First-principles data

ωB97X-V run on saddle point for the gas-phase RuCl4 + Si2H6 → RuHCl3 + SiH3SiH2Cl ligand-exchange reaction, singlet path finished: length of the forming Si–Cl bond = 2.44 angstrom, Mayer bond order (MBO) of the Si–Cl bond being formed = 0.51
rev-vdW-DF2//r2SCAN+rVV10 run on Si(111) slab with Cl surface coverage of 5.2 atoms per square nanometre, built from the bare (2×2) surface with adatoms and rest atoms, removal of one surface atom as SiCl(g), 1.53 nm² cell (remark: not checked against measurements; a rebuilt layer, which a real surface needn't reach; an upper bound) finished: E_rem, lowest value among the sites found, any ligands sourced from the surface = 3.70 eV
r²SCAN run on amorphous InGaZnO_x (In/Ga/Zn molar ratio 2/3/1), O atom (bonded to 2 In and 1 Ga; 2.66 Å from the defect) at an O vacancy holding one H (charge -1; as H on metal; the missing O was bonded to 2 In and 2 Ga; nearest metals Ga at 1.8 Å, In at 2.4 Å, Ga at 2.5 Å, In at 3.1 Å and In at 3.3 Å) (remark: such values missed their lab check; a learned potential made the glass; it may ionize in a larger cell; metals trap two of the electrons, and in HSE06 such forms are almost never as stable as charge +1) finished: nuclear quadrupole coupling constant C_Q of ¹⁷O = 5.99 MHz, EFG asymmetry parameter η = 0.12
PBEsol on r2SCAN geometries run on hexagonal Re [P63/mmc], vacancy-mediated migration of palladium, on Re's site, paired with a vacancy of Re (remark: not checked against measurements) finished: migration energy in the (001) plane = 1.96 eV, upper bound on the migration barrier for three-dimensional diffusion = 2.01 eV, E_saddle,max (solute hops) − E_min (solute–vacancy pair) = 1.96 eV, impurity–vacancy binding energy (positive if attractive) = 0.11 eV
HSE run on alpha-quartz SiO2 [P3221], N_O-Zr_Si associate, in its lowest form at each charge (remark: the pair may not be bound; the supercell may bias an open shell's anisotropy; not checked against measurements) finished: biaxial strain coefficient of the formation energy, (001) plane, tensile strain positive, charge state q = 0 = -99 meV/%, strain sensitivity of the defect formation energy under [100] uniaxial tensile stress, signed minimum over orientations (q = 0) = -82 meV/%, rate of change of the formation energy with uniaxial-stress tensile strain along [100], q = 0, highest value over orientations = 16 meV/%
ωB97M-V/SMD//B3LYP-D4 run on the aqueous cleavage of the Si-Si bond of SiF-Si at a corner of a ten-atom cage cut from silicon and capped with H, as on a (111) face (a cluster model of silicon) by HF2⁻ with NH4⁺, 3 further explicit waters, etchant at 1 mol/L, its parts already together, associative path (remark: this method missed its lab check; the change with temperature is unreliable) finished: ΔG‡(80 °C, largest rise from reactants or any earlier minimum) = 95.6 kJ mol⁻¹, lg(k/s⁻¹) per bond from Eyring theory at 80 °C and c(preassociated etchant) = 1 mol/L = -1.3
optB86b-vdW on r2SCAN geometries run on cubic PtAl2 [Fm-3m], Ga_Al center (remark: not checked against measurements) finished: solution energy of Ga relative to bulk Ga and bulk Al = 0.48 eV
r²SCAN run on a-GaZnO (Ga:Zn = 1:1), Zn atom (bonded to 4 O; to 5 O without the defect; 2.04 Å from the defect) at an O vacancy (charge +2; the missing O was bonded to 2 Ga and 1 Zn; nearest metals Ga at 1.9 Å, Zn at 2.0 Å, Ga at 2.7 Å, Ga at 3.3 Å and Zn at 3.4 Å) (remark: such values missed their lab check; a learned potential made the glass) finished: ⁶⁷Zn quadrupolar coupling constant C_Q = 39.4 MHz, EFG asymmetry parameter η = 0.67